* first-layer C_Si antisite with one dangling bond and three C nearest neighbors close to the SiO₂ interface on the polar surfaces of 4H-SiC (model 4), 1.1 Å deep in 4H-SiC, interface 1, Si-face (0001) 4H-SiC/SiO₂: HISS (remark: one site in one model; shallow levels aren't counted) most stable defect charge state at the valence-band edge of 4H-SiC 1 e, equilibrium charge state at EF = EC in 4H-SiC 0.00 e
* an O vacancy near the interface of Al2O3 on 4H-SiC(0001), 3.4 Å into the amorphous Al2O3 from interface 1, the Si face, (0001), of 4H-SiC against Al2O3, at a site bonded to 3 Al: TASK (remark: one site in one model; shallow levels aren't counted; includes a wider rearrangement of the stack; a lower structure may be missing) most stable defect charge state at the valence-band edge of 4H-SiC 2 e, equilibrium charge state at EF = EC in 4H-SiC 0.00 e